Relaxed structures from a DFT study of interstitial O in amorphous In2O3

They can include metastable forms and reference structures, such as a clean host or a free molecule. Learned potentials proposed many of the starting structures, and made any amorphous part.

A periodic cell (In72O109), relaxed in r2SCAN:
181
Lattice="13.4489 0 0 0 13.4489 0 0 0 13.4489" pbc="T T T"
O 9.072 3.911 0.223
In 5.002 10.309 0.315
In 2.2 12.637 0.287
O 4.064 6.462 0.394
In 2.426 7.729 0.378
In 13.262 10.5 0.403
O 9.662 0.597 0.521
O 6.774 1.676 0.51
In 10.671 8.365 0.85
O 12.139 1.702 0.985
O 7.052 7.496 1.106
In 8.484 11.991 1.108
O 3.451 0.643 1.185
In 7.949 5.484 1.219
O 3.467 11.349 1.217
In 11.589 13.12 1.235
In 10.188 2.558 1.306
O 1.338 9.252 1.308
O 6.93 10.537 1.255
O 1.054 6.422 1.431
O 0.404 12.385 1.423
In 2.209 2.234 1.613
O 3.506 3.894 1.742
In 12.679 5.074 1.653
O 4.254 8.848 1.707
O 12.205 9.499 1.95
O 10.326 11.605 1.949
O 11.596 6.808 2.013
In 5.08 7.011 2.15
O 0.691 3.644 2.188
O 6.156 5.119 2.548
In 7.237 1.443 2.574
In 7.493 9.058 2.601
O 9.54 8.694 2.706
In 2.798 10.036 2.727
O 11.311 3.734 2.781
In 13.417 7.923 2.769
O 7.686 12.93 2.769
O 8.802 2.68 2.889
In 1.967 5.181 2.971
In 12.793 2.284 3.193
O 8.845 5.645 3.183
O 1.345 1.27 3.331
O 11.958 0.312 3.392
In 10.976 10.251 3.447
In 4.748 3.837 3.463
In 0.513 12.79 3.537
O 5.548 1.976 3.639
O 3.547 6.401 3.562
O 0.131 5.924 3.8
In 10.377 6.968 3.828
O 6.375 7.672 3.848
O 1.387 8.786 4.031
O 2.079 11.569 4.08
In 9.79 3.799 4.372
In 7.047 5.786 4.391
O 12.698 11.288 4.419
O 2.872 3.715 4.463
O 11.822 8.431 4.455
O 3.912 9.669 4.533
O 7.308 10.113 4.458
In 7.609 12.232 4.775
O 9.797 11.282 4.868
O 5.485 12.572 4.885
O 13.339 3.062 5.128
In 2.896 7.718 5.116
In 1.804 2.013 5.296
O 10.905 5.412 5.331
In 11.392 12.762 5.254
O 7.691 0.812 5.441
O 5.467 4.602 5.363
In 5.691 9.087 5.433
In 5.553 1.067 5.523
In 0.808 10.215 5.515
In 3.677 11.823 5.477
O 10.456 2.188 5.598
O 8.189 4.629 5.726
In 13.121 5.2 5.672
O 9.434 7.74 5.697
O 0.06 0.297 5.769
O 3.31 0.636 6.102
In 8.737 9.721 6.075
O 1.876 6.025 6.203
In 3.489 4.731 6.317
O 4.661 7.408 6.263
In 11.424 8.332 6.535
O 1.982 8.811 6.745
In 12.162 2.243 6.804
O 12.762 9.862 6.92
O 4.774 10.63 6.923
O 2.027 11.429 6.852
O 7.838 11.464 6.896
In 9.074 1.276 6.974
In 9.339 5.923 7.006
O 2.324 3.064 7.113
O 12.772 6.82 7.096
O 7.07 8.742 7.135
O 10.589 13.071 7.086
In 6.589 4.064 7.174
O 5.484 2.205 7.276
In 1.004 13.114 7.539
O 12.831 4.126 7.564
O 10.169 10.01 7.778
In 1.2 7.25 7.904
O 4.724 5.021 8.011
O 7.384 5.931 8.064
In 5.561 7.19 8.106
In 3.226 9.881 8.096
In 3.615 1.591 8.152
O 8.045 2.866 8.155
In 6.457 10.53 8.229
O 0.059 1.501 8.307
O 10.458 7.34 8.262
O 10.767 1.835 8.446
O 10.172 4.695 8.484
In 9.316 11.973 8.459
O 8.167 0.231 8.6
In 0.958 3.432 8.816
In 11.938 5.694 8.802
O 3.071 7.646 8.808
In 12.314 10.331 8.831
O 2.435 0.018 9.053
O 13.178 12.197 9.08
O 5.183 9.046 9.16
In 6.776 1.579 9.341
O 0.737 5.692 9.263
In 9.322 8.708 9.362
O 2.931 3.007 9.647
In 11.941 0.604 9.678
In 9.638 3.052 9.672
O 0.293 8.901 9.679
O 8.214 10.478 9.731
O 5.876 11.84 9.715
O 4.88 1.024 9.79
O 2.763 10.873 9.91
In 4.438 4.519 10.052
In 7.492 5.611 10.169
O 6.348 3.715 10.307
O 5.532 6.431 10.274
O 2.911 7.578 10.261
O 11.062 9.522 10.341
O 10.463 12.553 10.324
In 4.119 12.605 10.374
O 8.268 7.503 10.722
In 1.128 12.577 10.687
O 11.759 6.135 10.896
O 0.561 3.559 10.978
O 8.103 1.702 11.065
O 8.941 4.452 11.08
In 4.864 8.234 11.064
In 1.881 9.372 11.13
O 13.363 0.709 11.19
In 12.499 8.021 11.178
O 10.941 2.038 11.261
In 1.235 5.561 11.281
In 6.992 11.283 11.348
In 2.526 2.288 11.576
O 3.132 4.795 11.689
O 2.783 0.017 11.818
In 9.586 0.466 11.852
In 10.49 10.836 11.924
O 0.992 7.46 12.115
O 6.282 9.411 12.141
O 1.148 11.088 12.23
In 10.418 5.197 12.346
In 12.818 2.396 12.443
In 7.398 3.145 12.392
O 3.527 9.088 12.443
O 8.6 12.079 12.397
O 4.439 2.55 12.478
O 5.351 12.25 12.457
In 7.921 8.136 12.709
O 12.03 9.083 12.816
O 11.859 11.938 12.963
O 6.522 4.868 13.114
O 1.322 2.082 13.22
O 9.331 9.574 13.152
In 5.044 0.726 13.329
O 12.047 4.302 13.25
In 4.454 4.501 13.368
O 9.453 6.714 13.428

A periodic cell (In72O109), relaxed in HSE06:
181
Lattice="13.4489 0 0 0 13.4489 0 0 0 13.4489" pbc="T T T"
O 9.056 3.91 0.224
In 5.029 10.287 0.326
In 2.223 12.571 0.273
In 2.393 7.703 0.368
In 13.267 10.48 0.415
O 9.674 0.605 0.506
O 6.754 1.67 0.524
O 4.004 6.425 0.451
In 10.688 8.346 0.855
O 12.139 1.695 0.972
O 3.398 0.637 1.141
O 7.056 7.491 1.09
In 8.492 11.991 1.123
In 7.94 5.49 1.213
O 3.506 11.334 1.223
In 11.591 13.121 1.224
In 10.198 2.567 1.293
O 1.367 9.252 1.3
O 6.962 10.523 1.255
O 0.424 12.367 1.415
O 1.023 6.423 1.464
In 2.176 2.227 1.6
O 3.501 3.858 1.75
In 12.672 5.065 1.656
O 4.299 8.855 1.724
O 11.594 6.793 2.037
O 12.218 9.481 1.965
O 10.332 11.619 1.957
O 0.681 3.645 2.211
In 5.069 7.006 2.155
In 7.252 1.444 2.568
O 6.142 5.125 2.553
In 7.496 9.044 2.601
O 9.542 8.691 2.696
In 2.817 10.023 2.724
O 11.317 3.716 2.783
In 13.409 7.905 2.804
O 7.683 12.932 2.772
O 8.827 2.659 2.887
In 1.961 5.177 2.983
In 12.789 2.272 3.205
O 8.834 5.648 3.176
O 1.335 1.264 3.337
O 11.979 0.299 3.393
In 10.98 10.245 3.44
In 4.748 3.827 3.458
In 0.52 12.775 3.518
O 5.584 1.99 3.646
O 3.529 6.407 3.558
O 0.144 5.915 3.834
In 10.363 6.974 3.832
O 6.383 7.67 3.841
O 1.389 8.786 4.031
O 2.086 11.564 4.068
In 9.785 3.801 4.367
In 7.04 5.785 4.377
O 12.712 11.28 4.423
O 2.883 3.709 4.466
O 11.812 8.426 4.461
O 3.916 9.669 4.533
O 7.312 10.113 4.455
In 7.588 12.225 4.776
O 9.817 11.254 4.87
O 5.468 12.579 4.901
O 13.335 3.043 5.137
In 2.909 7.723 5.111
In 1.806 2.021 5.292
O 10.89 5.416 5.315
In 11.411 12.735 5.263
O 5.467 4.61 5.352
In 5.695 9.095 5.425
O 7.685 0.787 5.457
In 5.559 1.07 5.517
In 0.804 10.207 5.518
In 3.665 11.822 5.476
O 10.439 2.231 5.63
O 8.184 4.659 5.722
In 13.081 5.179 5.67
O 9.448 7.754 5.709
O 0.016 0.287 5.806
O 3.293 0.647 6.098
In 8.741 9.73 6.083
O 1.918 6.021 6.193
In 3.502 4.712 6.314
O 4.672 7.43 6.259
In 11.432 8.331 6.539
O 1.979 8.807 6.734
In 12.156 2.233 6.814
O 2.009 11.435 6.84
O 12.768 9.848 6.944
O 4.756 10.638 6.931
O 7.829 11.458 6.898
In 9.069 1.269 6.971
In 9.34 5.937 7.005
O 2.32 3.065 7.115
O 12.777 6.811 7.089
O 7.064 8.758 7.113
O 10.55 13.071 7.056
O 5.463 2.235 7.233
In 6.593 4.071 7.16
In 0.987 13.113 7.55
O 12.831 4.123 7.562
In 1.229 7.208 7.85
O 10.167 10.027 7.797
O 4.73 5.03 8.002
In 3.613 1.593 8.134
O 7.388 5.93 8.066
In 5.584 7.196 8.084
In 3.209 9.889 8.085
O 8.037 2.868 8.154
In 6.447 10.528 8.224
O 0.045 1.505 8.322
O 10.459 7.355 8.259
O 10.762 1.827 8.452
O 10.187 4.71 8.468
In 9.303 11.978 8.457
O 8.166 0.239 8.605
In 0.955 3.421 8.809
In 11.944 5.707 8.798
O 3.025 7.712 8.821
In 12.327 10.329 8.851
O 2.423 0.026 9.046
O 5.198 9.023 9.137
O 13.17 12.202 9.097
O 0.742 5.705 9.243
In 6.791 1.592 9.35
In 9.345 8.726 9.383
O 2.938 3.002 9.646
In 9.647 3.074 9.649
In 11.93 0.618 9.701
O 4.899 1 9.723
O 8.209 10.484 9.731
O 5.848 11.794 9.736
O 0.286 8.957 9.755
O 2.775 10.874 9.902
In 4.457 4.521 10.034
In 7.493 5.623 10.165
O 2.916 7.621 10.243
O 6.353 3.727 10.309
O 5.539 6.443 10.263
O 10.449 12.575 10.341
O 11.068 9.541 10.365
In 4.111 12.615 10.357
O 8.276 7.51 10.724
In 1.118 12.595 10.693
O 0.549 3.585 10.944
O 11.736 6.159 10.879
In 4.873 8.251 11.037
O 8.076 1.704 11.089
O 8.945 4.46 11.062
In 1.901 9.391 11.139
O 13.347 0.712 11.208
In 1.278 5.557 11.239
In 12.516 8.016 11.196
O 10.929 2.046 11.251
In 6.987 11.288 11.354
In 2.543 2.285 11.568
O 3.168 4.812 11.662
O 2.772 0.016 11.805
In 9.567 0.479 11.849
In 10.482 10.854 11.929
O 1.01 7.418 12.108
O 6.289 9.411 12.14
O 1.166 11.105 12.239
In 10.409 5.205 12.334
In 12.816 2.421 12.429
In 7.389 3.145 12.408
O 3.538 9.056 12.443
O 8.594 12.075 12.409
O 4.435 2.539 12.481
O 5.355 12.266 12.465
In 7.938 8.146 12.709
O 12.068 9.037 12.849
O 11.864 11.899 12.989
O 6.497 4.839 13.143
O 9.368 9.552 13.137
O 1.325 2.215 13.192
In 5.034 0.723 13.346
O 12.011 4.299 13.26
In 4.432 4.489 13.375
O 9.457 6.708 13.427

A periodic cell (In72O109, charge -1, net moment 1 μB), relaxed in r2SCAN:
181
Lattice="13.4489 0 0 0 13.4489 0 0 0 13.4489" pbc="T T T"
O 9.054 3.917 0.216
In 4.985 10.305 0.312
In 2.208 12.633 0.283
O 4.056 6.472 0.364
In 2.424 7.765 0.396
In 13.248 10.514 0.391
O 9.669 0.62 0.519
O 6.788 1.66 0.512
In 10.652 8.374 0.845
O 12.158 1.711 0.985
O 7.04 7.49 1.099
In 8.473 11.985 1.099
O 3.452 0.645 1.193
In 7.947 5.485 1.222
O 3.477 11.369 1.247
In 11.581 13.137 1.233
In 10.218 2.594 1.28
O 1.324 9.285 1.313
O 6.913 10.539 1.256
O 0.403 12.395 1.414
O 1.065 6.44 1.457
In 2.208 2.234 1.616
In 12.686 5.091 1.645
O 3.508 3.893 1.741
O 4.229 8.841 1.719
O 12.193 9.505 1.939
O 10.319 11.614 1.941
O 11.592 6.819 2.004
In 5.07 7.007 2.138
O 0.694 3.654 2.181
O 6.149 5.114 2.543
In 7.268 1.442 2.571
In 7.489 9.058 2.588
O 9.536 8.698 2.704
In 2.793 10.05 2.739
O 11.32 3.753 2.784
In 13.415 7.936 2.765
O 7.684 12.921 2.769
O 8.827 2.686 2.877
In 1.96 5.185 2.99
In 12.792 2.294 3.192
O 8.838 5.653 3.186
O 1.341 1.277 3.335
O 11.96 0.32 3.394
In 10.968 10.258 3.44
In 4.752 3.814 3.454
In 0.516 12.796 3.522
O 5.561 1.956 3.624
O 3.545 6.4 3.555
O 0.114 5.926 3.8
In 10.38 6.972 3.828
O 6.379 7.675 3.823
O 1.396 8.793 4.012
O 2.076 11.582 4.093
In 9.794 3.811 4.369
In 7.027 5.792 4.394
O 11.828 8.439 4.449
O 7.313 10.113 4.449
O 12.698 11.293 4.39
O 2.876 3.698 4.454
O 3.918 9.678 4.542
In 7.609 12.227 4.779
O 9.8 11.285 4.869
O 5.482 12.556 4.92
O 13.339 3.07 5.129
In 2.9 7.724 5.118
In 1.796 2.011 5.306
O 5.472 4.565 5.348
O 10.909 5.423 5.335
In 11.405 12.755 5.261
O 7.696 0.814 5.426
In 5.703 9.078 5.428
In 5.553 1.062 5.518
In 0.793 10.224 5.506
In 3.673 11.802 5.511
O 10.459 2.204 5.6
O 8.188 4.637 5.717
In 13.129 5.217 5.684
O 9.443 7.748 5.688
O 0.05 0.297 5.779
O 3.307 0.637 6.105
In 8.733 9.722 6.081
O 1.88 6.003 6.165
O 4.721 7.339 6.167
In 3.495 4.72 6.306
In 11.443 8.338 6.533
O 1.909 8.821 6.699
In 12.168 2.255 6.808
O 12.703 9.947 6.892
O 2.018 11.424 6.862
O 7.824 11.466 6.9
In 9.079 1.276 6.965
In 9.326 5.938 7.003
O 4.755 10.585 6.951
O 2.314 3.066 7.118
O 12.813 6.848 7.108
O 7.065 8.748 7.122
O 10.583 13.071 7.082
In 6.594 4.06 7.169
O 5.49 2.193 7.27
In 1 13.108 7.547
O 12.834 4.135 7.572
O 10.143 10.008 7.778
In 1.288 7.215 7.918
O 4.73 4.98 8.001
O 7.361 5.942 8.046
In 3.613 1.588 8.15
O 8.052 2.863 8.144
In 5.452 7.18 8.116
In 3.214 9.802 8.112
O 10.463 7.348 8.241
In 6.451 10.509 8.245
O 0.062 1.509 8.312
O 10.772 1.839 8.441
O 10.169 4.709 8.479
O 3.238 7.614 8.521
In 9.31 11.969 8.46
O 8.174 0.234 8.588
In 11.939 5.718 8.798
In 12.334 10.326 8.838
In 0.952 3.44 8.853
O 2.435 0.01 9.055
O 13.177 12.203 9.094
O 5.245 9.033 9.234
In 6.78 1.569 9.337
O 0.721 5.7 9.264
In 9.322 8.707 9.357
O 2.944 3.003 9.639
In 11.941 0.609 9.682
In 9.641 3.058 9.663
O 0.284 8.889 9.687
O 8.221 10.477 9.746
O 5.891 11.852 9.718
O 4.882 1.012 9.777
O 2.76 10.844 9.907
In 4.47 4.492 10.047
In 7.499 5.616 10.139
O 6.371 3.686 10.295
O 5.536 6.39 10.294
O 11.057 9.535 10.329
O 10.459 12.563 10.324
In 4.114 12.588 10.361
O 2.828 7.431 10.572
O 8.301 7.486 10.719
In 1.131 12.587 10.699
O 11.662 6.175 10.872
O 0.617 3.631 11.01
O 8.109 1.692 11.062
O 8.926 4.446 11.072
In 4.779 8.173 11.086
In 1.881 9.334 11.134
O 13.37 0.733 11.183
In 1.438 5.722 11.218
In 12.471 8.021 11.194
O 10.948 2.051 11.255
In 6.979 11.245 11.357
In 2.544 2.345 11.597
O 3.175 4.696 11.711
O 2.796 0.011 11.819
In 9.594 0.467 11.855
In 10.48 10.832 11.928
O 6.257 9.373 12.139
O 0.87 7.483 12.225
O 1.139 11.085 12.223
In 10.395 5.21 12.332
In 12.841 2.437 12.426
In 7.39 3.135 12.383
O 8.588 12.083 12.396
O 4.479 2.53 12.491
O 3.522 9.162 12.49
O 5.354 12.231 12.469
In 7.9 8.126 12.694
O 11.973 9.135 12.8
O 11.842 11.963 12.956
O 6.528 4.865 13.115
O 1.329 2.062 13.223
O 9.295 9.579 13.155
In 5.052 0.705 13.339
O 11.98 4.278 13.283
In 4.479 4.495 13.388
O 9.441 6.72 13.433

A periodic cell (In72O109, charge -1, net moment 1 μB), relaxed in HSE06:
181
Lattice="13.4489 0 0 0 13.4489 0 0 0 13.4489" pbc="T T T"
O 9.048 3.918 0.218
In 5.005 10.286 0.319
In 2.233 12.574 0.266
O 4.005 6.435 0.419
In 2.402 7.746 0.391
In 13.257 10.496 0.399
O 9.678 0.628 0.502
O 6.763 1.662 0.524
In 10.668 8.357 0.852
O 12.15 1.708 0.976
O 7.046 7.485 1.086
In 8.475 11.978 1.114
O 3.409 0.637 1.153
In 7.941 5.492 1.215
In 11.578 13.14 1.221
In 10.219 2.597 1.276
O 1.345 9.283 1.308
O 6.937 10.52 1.26
O 3.507 11.351 1.251
O 0.425 12.378 1.399
O 1.039 6.442 1.484
In 2.182 2.223 1.606
O 3.507 3.856 1.748
In 12.682 5.082 1.651
O 4.256 8.841 1.726
O 10.32 11.628 1.949
O 11.592 6.806 2.025
O 12.204 9.491 1.952
In 5.061 7.003 2.143
O 0.688 3.652 2.202
O 6.137 5.122 2.548
In 7.276 1.443 2.561
In 7.495 9.043 2.592
O 9.54 8.694 2.696
In 2.807 10.039 2.737
O 11.325 3.734 2.784
In 13.409 7.921 2.794
O 7.679 12.925 2.77
O 8.844 2.667 2.88
In 1.955 5.182 2.997
In 12.79 2.282 3.2
O 8.831 5.656 3.177
O 1.332 1.267 3.343
O 11.982 0.305 3.392
In 10.973 10.254 3.433
In 4.754 3.81 3.452
O 3.527 6.407 3.549
In 0.521 12.777 3.494
O 5.594 1.974 3.635
O 0.126 5.915 3.828
In 10.369 6.977 3.832
O 6.386 7.673 3.816
O 1.396 8.795 4.014
O 2.081 11.578 4.08
In 9.792 3.812 4.368
In 7.025 5.792 4.379
O 7.317 10.116 4.445
O 12.712 11.289 4.397
O 2.888 3.695 4.456
O 11.82 8.435 4.453
O 3.923 9.68 4.542
In 7.587 12.223 4.781
O 9.82 11.26 4.87
O 5.463 12.567 4.936
O 13.339 3.053 5.134
In 2.91 7.73 5.111
In 1.802 2.023 5.3
O 5.471 4.584 5.339
O 10.897 5.427 5.319
In 11.421 12.732 5.271
O 7.691 0.789 5.444
In 5.708 9.086 5.422
In 5.562 1.066 5.513
In 0.789 10.219 5.511
In 3.66 11.801 5.51
O 10.447 2.242 5.63
O 8.185 4.667 5.713
In 13.097 5.197 5.683
O 9.457 7.762 5.699
O 13.434 0.299 5.833
O 3.283 0.649 6.104
In 8.737 9.734 6.089
O 1.914 6 6.155
O 4.72 7.37 6.169
In 3.504 4.703 6.303
In 11.449 8.335 6.535
O 1.908 8.819 6.692
In 12.171 2.237 6.814
O 1.996 11.436 6.844
O 12.71 9.924 6.918
O 7.815 11.466 6.901
In 9.075 1.271 6.964
In 9.323 5.955 7.004
O 4.738 10.594 6.958
O 2.31 3.07 7.117
O 12.816 6.837 7.1
O 7.064 8.769 7.094
O 10.543 13.069 7.055
O 5.466 2.23 7.224
In 6.597 4.071 7.155
O 12.834 4.129 7.569
In 0.982 13.108 7.561
O 10.137 10.026 7.795
In 1.313 7.179 7.869
O 4.731 4.99 7.994
O 7.36 5.941 8.048
In 3.61 1.591 8.131
O 8.044 2.867 8.142
In 5.442 7.175 8.105
In 3.206 9.797 8.098
O 10.464 7.364 8.24
In 6.444 10.506 8.24
O 0.052 1.515 8.338
O 10.769 1.834 8.444
O 10.181 4.728 8.465
O 3.222 7.634 8.533
In 9.295 11.976 8.459
O 8.175 0.246 8.597
In 0.951 3.434 8.845
In 11.946 5.73 8.791
In 12.345 10.325 8.858
O 2.422 0.013 9.051
O 13.17 12.206 9.113
O 0.727 5.711 9.245
O 5.272 9.004 9.211
In 6.795 1.587 9.348
In 9.341 8.728 9.375
O 2.955 2.999 9.634
In 9.651 3.081 9.639
In 11.927 0.625 9.703
O 4.902 0.983 9.704
O 8.214 10.487 9.746
O 5.857 11.802 9.741
O 0.277 8.932 9.75
O 2.779 10.83 9.89
In 4.487 4.49 10.035
In 7.5 5.63 10.136
O 6.375 3.695 10.298
O 5.542 6.392 10.295
In 4.097 12.596 10.334
O 10.447 12.586 10.341
O 11.062 9.554 10.351
O 2.845 7.457 10.549
O 8.307 7.496 10.72
In 1.114 12.61 10.712
O 11.659 6.192 10.86
O 0.621 3.647 10.98
O 8.082 1.693 11.088
O 8.932 4.456 11.056
In 4.794 8.19 11.06
In 1.905 9.347 11.134
O 13.342 0.733 11.207
O 10.932 2.064 11.244
In 1.468 5.726 11.179
In 12.491 8.018 11.211
In 6.973 11.253 11.364
In 2.546 2.368 11.59
O 3.199 4.711 11.687
O 2.787 0.002 11.806
In 9.575 0.477 11.85
In 10.478 10.842 11.939
O 6.268 9.375 12.14
O 0.897 7.447 12.213
O 1.154 11.094 12.225
In 10.394 5.216 12.321
In 12.838 2.46 12.415
In 7.39 3.138 12.398
O 8.585 12.076 12.41
O 4.463 2.521 12.491
O 3.537 9.135 12.489
O 5.364 12.244 12.489
In 7.918 8.136 12.694
O 12.002 9.098 12.825
O 11.848 11.926 12.984
O 6.507 4.833 13.145
O 9.328 9.56 13.148
O 1.327 2.163 13.205
In 5.04 0.706 13.347
O 11.969 4.288 13.282
In 4.459 4.482 13.395
O 9.448 6.714 13.428

A periodic cell (In72O109, charge -1, net moment 1 μB), relaxed in HSE06:
181
Lattice="13.4489 0 0 0 13.4489 0 0 0 13.4489" pbc="T T T"
O 9.39 6.694 0.032
In 5.095 0.647 0.076
O 9.018 3.874 0.23
In 2.391 7.706 0.35
In 5.055 10.257 0.309
In 2.218 12.518 0.297
In 13.275 10.455 0.403
O 9.732 0.596 0.484
O 3.986 6.412 0.485
O 6.819 1.593 0.651
In 10.699 8.314 0.845
O 12.21 1.704 0.918
O 3.321 0.661 1.114
O 7.018 7.49 1.107
In 8.547 11.979 1.117
In 7.93 5.483 1.22
O 6.997 10.508 1.236
O 3.583 11.356 1.242
In 11.665 13.136 1.202
In 10.262 2.572 1.253
O 1.401 9.267 1.318
In 2.102 2.268 1.544
O 1.01 6.438 1.463
O 0.41 12.364 1.464
In 12.674 5.08 1.611
O 3.498 3.844 1.749
O 4.288 8.851 1.698
O 12.239 9.465 1.963
O 10.394 11.643 1.958
O 11.6 6.787 2.057
O 0.664 3.686 2.222
In 5.055 7.007 2.174
O 6.133 5.096 2.538
In 7.519 9.03 2.597
In 7.351 1.416 2.697
O 9.567 8.693 2.697
In 2.844 10.034 2.74
O 11.343 3.736 2.765
In 13.436 7.915 2.832
O 7.73 12.887 2.776
O 8.913 2.651 2.89
In 1.974 5.193 2.979
O 8.839 5.651 3.189
O 1.324 1.32 3.296
In 12.8 2.325 3.29
O 11.977 0.354 3.427
In 11.02 10.249 3.434
In 4.74 3.773 3.45
O 5.601 1.949 3.645
O 3.524 6.428 3.58
In 0.559 12.806 3.578
In 10.387 6.989 3.849
O 6.388 7.655 3.837
O 0.206 5.97 3.872
O 1.395 8.814 4.089
O 2.13 11.568 4.071
In 9.818 3.854 4.346
In 7.022 5.762 4.368
O 2.871 3.693 4.467
O 11.845 8.449 4.472
O 3.934 9.647 4.541
O 7.338 10.083 4.451
O 12.717 11.31 4.459
O 9.817 11.254 4.844
In 7.613 12.193 4.769
O 5.512 12.53 4.896
O 13.325 3.114 5.223
In 2.907 7.728 5.163
In 11.37 12.759 5.216
In 1.79 1.968 5.316
O 5.479 4.558 5.326
O 10.937 5.441 5.329
O 7.716 0.796 5.391
In 5.71 9.094 5.418
In 5.568 1.031 5.518
In 3.681 11.824 5.502
In 0.813 10.201 5.588
O 0.325 0.273 5.666
O 10.425 2.318 5.664
O 8.185 4.678 5.728
In 13.219 5.308 5.748
O 9.499 7.767 5.708
O 3.412 0.617 6.066
In 8.789 9.725 6.08
In 3.499 4.678 6.303
O 1.965 6.046 6.252
O 4.709 7.417 6.259
In 11.512 8.334 6.562
O 2.04 8.769 6.843
In 12.047 2.554 6.928
O 2.022 11.421 6.876
O 7.847 11.458 6.876
In 9.06 1.281 6.96
In 9.367 5.937 6.988
O 12.764 9.912 7.002
O 4.744 10.648 6.961
O 10.542 13.088 7.015
O 2.397 2.99 7.113
O 12.903 6.899 7.132
O 7.111 8.752 7.076
In 6.609 4.054 7.164
O 5.537 2.182 7.265
In 0.971 13.129 7.535
O 12.993 4.292 7.687
O 10.163 10.048 7.814
O 4.781 5.022 7.929
In 5.727 7.191 8.017
In 3.669 1.522 8.124
O 7.439 5.906 8.117
In 1.444 7.201 8.075
O 13.422 1.55 8.219
O 8.06 2.883 8.169
O 10.434 7.36 8.236
In 3.2 9.942 8.188
In 6.465 10.547 8.198
O 10.303 4.635 8.338
O 10.718 1.83 8.456
In 9.293 11.991 8.456
O 8.136 0.242 8.574
In 1.049 3.331 8.827
In 11.899 5.804 8.859
In 12.202 10.438 8.89
O 2.367 0.105 9.011
O 5.269 8.988 9.033
O 2.098 5.358 9.115
O 13.14 12.29 9.069
In 6.789 1.625 9.363
In 9.309 8.681 9.413
O 2.774 8.275 9.525
In 9.661 3.126 9.643
In 11.942 0.641 9.674
O 4.919 0.96 9.749
O 2.969 2.868 9.701
O 0.231 6.563 9.69
O 8.193 10.465 9.703
O 5.855 11.741 9.763
In 4.313 4.566 9.93
O 0.134 9.395 10.037
O 2.781 11.085 9.984
In 7.351 5.587 10.249
O 5.384 6.459 10.214
O 6.231 3.738 10.252
O 10.453 12.585 10.303
O 10.959 9.523 10.384
In 4.184 12.621 10.474
O 8.15 7.489 10.73
In 1.155 12.617 10.668
O 0.269 3.77 10.776
O 11.364 6.317 10.913
In 4.74 8.302 10.875
O 8.878 4.437 11.039
In 1.896 9.466 11.096
O 13.375 0.755 11.178
O 7.995 1.653 11.15
O 10.907 2.052 11.222
In 1.32 5.505 11.212
In 12.574 7.966 11.164
In 7.02 11.244 11.357
In 2.805 2.2 11.636
O 3.185 4.695 11.715
O 2.796 0.043 11.841
In 9.573 0.476 11.829
In 10.494 10.808 11.95
O 1.155 7.408 12.071
O 6.238 9.392 12.101
In 12.846 2.489 12.344
In 10.316 5.206 12.342
O 1.217 11.183 12.32
O 3.525 9.033 12.365
O 8.627 12.051 12.402
In 7.303 3.056 12.487
O 5.388 12.261 12.493
O 4.658 2.486 12.581
In 7.888 8.14 12.72
O 12.1 8.97 12.855
O 11.881 11.87 12.975
O 1.396 2.489 13.073
O 6.513 4.852 13.101
O 9.355 9.52 13.157
O 11.942 4.293 13.259
In 4.457 4.495 13.394
